Calculated properties

According to r2SCAN ΔSCF, a nearest-neighbor Ti_Si–O_i pair in 4H-silicon carbide (P63mc) (4H polytype, charge -2, on the Si site with 4 C at 1.88 to 1.89 Å, atom: Ti with 1 O at 1.90 Å and 4 C at 2.06 to 2.11 Å, part of the defect) (remark: such values missed their lab check, which had only other elements) has a Ti 2p core-level binding energy shift relative to substitutional Ti on the Si site in charge state 0 of -0.84 eV, a Ti 2p BE shift due to initial-state effects, relative to the Ti-on-Si defect at q = 0 of -0.78 eV and a core-hole screening contribution to the Ti 2p binding-energy shift with respect to substitutional Ti_Si with charge 0 of -0.06 eV.
At the PBEsol ΔSCF on r2SCAN geometries level, a Ti atom (bonded to 2 N at 2.07 to 2.08 Å, 3 O at 2.11 to 2.58 Å and 1 Cl at 2.35 Å; bonded to the added Cl; in the electrode's outer plane that the polarization points towards) at Cl on N's site (0.9 Å into the electrode from the electrode's outer plane that the polarization points towards) in a stack of orthorhombic Hf0.5Zr0.5O2 sandwiched between two TiN(111) electrodes with 5.6 extra O/nm² (remark: atoms' shifts narrowly missed their lab check; one small model of the interface; the oxide has a head-to-head domain wall) shows a XPS binding-energy shift of Ti 2p from the same atom's defect-free value of -0.52 eV, a Ti 2p initial-state shift referenced to the same atom without the defect of -0.53 eV and a final-state relaxation contribution to the Ti 2p BE shift vs. the same atom with no defect of 0.01 eV.
According to r2SCAN ΔSCF, the Ta_Ti defect in rutile titania (charge +1, atom: Ti with 6 O at 1.94 to 1.99 Å, 4.6 Å from the defect) (remark: such values missed their lab check, which had only other elements) has a ΔBE(Ti 2p) vs. defect-free bulk of -0.02 eV, an initial-state component of the titanium 2p XPS chemical shift, referenced to the defect-free host of -0.03 eV and a final-state term of the Ti 2p CLS (referenced to the defect-free bulk) of 0.01 eV.
At the PBEsol ΔSCF on r2SCAN geometries level, a nearest-neighbor C_O–Ti_Zr pair in monoclinic zirconium dioxide (charge -2, on the O site with 4 Zr at 2.15 to 2.27 Å, atom: Ti with 1 C at 1.90 Å and 6 O at 1.98 to 2.56 Å, part of the defect) (remark: such values missed their lab check, which had only other elements) shows a Ti 2p core-level binding energy shift relative to substitutional Ti on the Zr site in charge state 0 of -1.95 eV.